First-principles data

Within rev-vdW-DF2, solid Pr(C5HMe4)3 (C5HMe4 has SMILES Cc1c(C)c(C)[cH-]c1C) (molecular solid, space group: R-3, formula units per primitive cell: 2) (remark: this method missed its lab check on differences between like compounds; melting and decomposition are ignored; this method overstates metal-organics' vapor pressures, on average over tenfold; this functional's sublimation energies depend on the pseudopotentials) is found to have a log10 of the vapor pressure in Pa (25 °C) of -8.8, a log10 of the vapor pressure in Pa (200 °C) of 0.8, a log10 of the vapor pressure in Pa (250 °C) of 2.4, a log10 of the vapor pressure in Pa (300 °C) of 3.6 and a sublimation temperature at a vapor pressure of 1 Torr of 514 K.
Within transition-state theory on r2SCAN-D4//PBE0-D3(BJ), the gas-phase reaction Si3H8 + NH3 → SiH(SiH3)2(NH2) + H2 (remark: not checked against measurements; the barrier from the reactants' complex may be much higher) is found to have a log10 of the rate per molecule in s⁻¹ under 100 Pa of the co-reactant (200 °C) of -13.5, a log10 of the rate per molecule in s⁻¹ under 100 Pa of the co-reactant (300 °C) of -10.7 and a log10 of the rate per molecule in s⁻¹ under 100 Pa of the co-reactant (400 °C) of -8.7.
The osmium interstitial in diamond cubic silicon (#227) (charge +1, spin 1/2, about D2d symmetry, nucleus: Os with 10 Si at 2.45 to 2.75 Å, part of the defect and with the most spin) was studied in r2SCAN on HSE06 geometries (remark: sensitive to the k-mesh), where its net spin on the atom (in its Voronoi cell) equals 0.395 electrons.
Within TASK on r2SCAN geometries, P-4m2 Si3Ge containing P_Si substitutional defects at 2.5×10²⁰ cm⁻³ (0.694% of all Si sites) (ordered alloy, periodic array of neutral dopants, site beside 4 Si, at the undoped r2SCAN lattice, site symmetry -42m, no spin-orbit coupling) (remark: not checked against measurements; another form is close in energy, and other methods may prefer it) is found to have a number of free electrons per dopant of 1.